First-principles data

Crystal; System; Method; Remark; E_rem, lowest value among the sites found, any ligands sourced from the surface [eV]
Cu(100) slab, initially bare, with S surface coverage of 7.9 atoms per square nanometre; removal of one surface atom as Cu(g), 1.01 nm^2 surface supercell; r2SCAN+rVV10; "not checked against measurements; an upper bound"; 5.00
GaN(10-10):NH₂,H (one NH₂ per top Ga, one H per top N) with 4.1 NH₂ nm⁻² → F; removal of one surface atom as GaF3(g), 0.99 nm^2 surface supercell; rev-vdW-DF2//r2SCAN+rVV10; "not checked against measurements; an upper bound"; 6.83
initially bare Si0.5Ge0.5(100), with buckled dimers (p(2×2)), after adsorbing 13.1 Br per nm²; removal of one surface atom as SiBr3(g), 1.23 nm² cell; HSE06//r2SCAN+rVV10; "not checked against measurements; a rebuilt layer, which a real surface needn't reach; an upper bound; one random arrangement of the alloy"; 1.70
initially unpassivated cubic TaN(100) with hydrogen adsorbed to an areal density of 5.2 atoms/nm²; removal of one surface atom as TaH(g), 0.77 nm^2 surface supercell; rev-vdW-DF2//r2SCAN+rVV10; "not checked against measurements; an upper bound; r2SCAN+rVV10's magnetism here may be an artefact; the slab may be too thin; the starting surface has a lower form"; 9.12
Ge(110), with one H on each top Ge atom, after adsorbing 4.4 H per nm²; removal of one surface atom as GeH3(g), 1.36 nm² cell; r2SCAN+rVV10; "not checked against measurements; a rebuilt layer, which a real surface needn't reach; an upper bound"; 2.70
CoSi₂(111) (Si/Co/Si trilayer termination) + 12.8 Cl/nm² (adsorbed on the bare surface); removal of one surface atom as Co(g), 1.10 nm^2 surface supercell; r2SCAN+rVV10; "not checked against measurements; a rebuilt layer, which a real surface needn't reach; an upper bound"; 6.11
initially bare 4H-SiC(11-20) after adsorption of 3.7 H per nm²; removal of one surface atom as SiH(g), 1.07 nm^2 surface supercell; HSE06//r2SCAN+rVV10; "not checked against measurements; an upper bound"; 9.37
Br-covered Si(111) at 2.6 Br atoms/nm², starting from the clean (2×2) reconstruction with adatoms and rest atoms; removal of one surface atom as SiBr4(g), 1.53 nm^2 surface supercell; rev-vdW-DF2//r2SCAN+rVV10; "not checked against measurements; an upper bound"; 4.91
initially bare bixbyite In2O3(111), after adsorbing 6.8 HCl per nm²; removal of one surface atom as InCl3(g), 1.78 nm² cell; HSE06//r2SCAN+rVV10; "not checked against measurements; a rebuilt layer, which a real surface needn't reach; an upper bound"; 1.39
initially bare In0.5Ga0.5As(110), after adsorbing 12.3 Cl per nm²; removal of one surface atom as InCl(g), 1.46 nm² cell; r2SCAN+rVV10; "not checked against measurements; a rebuilt layer, which a real surface needn't reach; an upper bound; the alloy is an ordered stand-in"; 2.24
Au(100) slab, initially bare, with F surface coverage of 11.9 atoms per square nanometre; removal of one surface atom as AuF2(g), 1.34 nm^2 surface supercell; rev-vdW-DF2//r2SCAN+rVV10; "not checked against measurements; a rebuilt layer, which a real surface needn't reach; an upper bound"; 2.26
SrO-terminated (001) surface of tetragonal SrTiO₃, bare before adsorbing 2.5 HCl per nm²; removal of one surface atom as SrCl2(g), 1.21 nm^2 surface supercell; r2SCAN+rVV10; "not checked against measurements; an upper bound"; 4.54
Ta(110) slab, initially bare, with O surface coverage of 4.3 atoms per square nanometre; removal of one surface atom as Ta(g), 0.92 nm^2 surface supercell; r2SCAN+rVV10; "not checked against measurements; an upper bound"; 9.21
Rh(100) slab, initially bare, with F surface coverage of 27.9 atoms per square nanometre; removal of one surface atom as RhF3(g), 1.15 nm^2 surface supercell; RPBE//r2SCAN+rVV10; "not checked against measurements; a rebuilt layer, which a real surface needn't reach; an upper bound; its electronic state is in doubt; r2SCAN+rVV10's magnetism here may be an artefact"; 2.92
Mo(211) slab, initially bare, with Br surface coverage of 8.3 atoms per square nanometre; removal of one surface atom as MoBr5(g), 0.97 nm^2 surface supercell; rev-vdW-DF2//r2SCAN+rVV10; "not checked against measurements; an upper bound; r2SCAN+rVV10's magnetism here may be an artefact"; 10.17
F-adsorbed ZrN(100) (θ = 9.5 F/nm², initially adsorbate-free surface); removal of one surface atom as ZrF(g), 0.84 nm^2 surface supercell; rev-vdW-DF2//r2SCAN+rVV10; "not checked against measurements; a rebuilt layer, which a real surface needn't reach; an upper bound"; 8.19
initially bare InP(110), after adsorbing 10.9 H per nm²; removal of one surface atom as PH3(g), 1.47 nm² cell; rev-vdW-DF2//r2SCAN+rVV10; "not checked against measurements; a rebuilt layer, which a real surface needn't reach; an upper bound"; 0.61
aminated monoclinic HfO₂(001) slab (bridging NH₂: 3.8 nm⁻², bridging OH: 3.8 nm⁻²) with 5.7 HF nm⁻² adsorbed; removal of one surface atom as HfF4(g), 1.05 nm^2 surface supercell; r2SCAN+rVV10; "not checked against measurements; a rebuilt layer, which a real surface needn't reach; an upper bound; the starting surface has a lower form"; 6.47
Nb(110) slab, initially bare, with I surface coverage of 13.0 atoms per square nanometre; removal of one surface atom as NbI2(g), 0.92 nm^2 surface supercell; rev-vdW-DF2//r2SCAN+rVV10; "not checked against measurements; a rebuilt layer, which a real surface needn't reach; an upper bound"; 3.98
initially bare a-InGaZnO₄ after replacement of 6.0 O/nm² with Cl (2 Cl per O replaced); removal of one surface atom as ZnCl2(g), 1.16 nm^2 surface supercell; RPBE//r2SCAN+rVV10; "not checked against measurements; a rebuilt layer, which a real surface needn't reach; an upper bound; one patch of a glass that a learned potential made"; 0.96
initially bare GaAs(110), after adsorbing 17.7 H per nm²; removal of one surface atom as AsH3(g), 1.35 nm² cell; HSE06//r2SCAN+rVV10; "not checked against measurements; a rebuilt layer, which a real surface needn't reach; an upper bound"; -0.05
HCl/GeO₂(110) (rutile, 2.8 molecules nm⁻² adsorbed on the clean surface); removal of one surface atom as H2O(g), 1.07 nm^2 surface supercell; RPBE//r2SCAN+rVV10; "not checked against measurements; an upper bound; sensitive to the slab's thickness"; 1.98
Ir(100) slab, initially bare, with N surface coverage of 10.2 atoms per square nanometre; removal of one surface atom as Ir(g), 1.18 nm^2 surface supercell; r2SCAN+rVV10; "not checked against measurements; a rebuilt layer, which a real surface needn't reach; an upper bound"; 8.64
amorphous Si₂N₂O whose surface holds 1.7 NH₂, 3.4 OH and 3.4 NH per nm², following adsorption of 3.4 HF per nm²; removal of one surface atom as NH3(g), 1.18 nm^2 surface supercell; RPBE//r2SCAN+rVV10; "not checked against measurements; a rebuilt layer, which a real surface needn't reach; an upper bound; one patch of a glass that a learned potential made; the starting surface has a lower form"; 0.34
restructured a-SiO₂ terminated by free OH after adsorption of 2.8 HF molecules per nm²; removal of one surface atom as H2O(g), 1.45 nm^2 surface supercell; HSE06//r2SCAN+rVV10; "not checked against measurements; a rebuilt layer, which a real surface needn't reach; an upper bound; one patch of a glass that a learned potential made"; 0.61
hydroxylated rutile SnO₂(110) carrying 4.7 atop and 4.7 bridging OH per square nanometre, after 9.3 OH per square nanometre were swapped for Br; removal of one surface atom as SnBr4(g), 1.29 nm^2 surface supercell; HSE06//r2SCAN+rVV10; "not checked against measurements; an upper bound; its electronic state is in doubt; sensitive to the slab's thickness"; 0.57
diamond(111), with one H on each top C atom, after replacing 18.3 H per nm² by Cl; removal of one surface atom as CCl(g), 0.88 nm^2 surface supercell; rev-vdW-DF2//r2SCAN+rVV10; "not checked against measurements; a rebuilt layer, which a real surface needn't reach; an upper bound"; 10.63
Al(100) slab, initially bare, with N surface coverage of 18.9 atoms per square nanometre; removal of one surface atom as Al(g), 1.27 nm^2 surface supercell; rev-vdW-DF2//r2SCAN+rVV10; "not checked against measurements; a rebuilt layer, which a real surface needn't reach; an upper bound"; 3.53
α-Al₂O₃(1-102) (initially bare) at a coverage of 6.6 HF/nm²; removal of one surface atom as H2O(g), 1.22 nm^2 surface supercell; rev-vdW-DF2//r2SCAN+rVV10; "not checked against measurements; an upper bound"; 2.62
1.9 HF/nm² adsorbed on hydroxylated monoclinic ZrO₂(001) with an initial bridging-OH coverage of 7.5 nm⁻²; removal of one surface atom as H2O(g), 1.07 nm^2 surface supercell; r2SCAN+rVV10; "not checked against measurements; an upper bound"; 1.31
AlN(10-10):NH₂,H (one NH₂ per top Al, one H per top N) with 6.5 NH₂ nm⁻² → Br; removal of one surface atom as AlBr3(g), 0.93 nm^2 surface supercell; r2SCAN+rVV10; "not checked against measurements; an upper bound"; 4.64
initially bare hexagonal La2O3(0001), after replacing 5.8 O per nm² by 2 Br each; removal of one surface atom as LaBr3(g), 1.20 nm² cell; r2SCAN+rVV10; "not checked against measurements; a rebuilt layer, which a real surface needn't reach; an upper bound"; 5.91